ferroelectric orthorhombic hafnium(IV) oxide, Ir_Hf center by DD-RSH-CAM => shortest Ir–O bond length, q = -5 2.04 Å, off-center displacement of Ir (charge state -5) 1.28 Å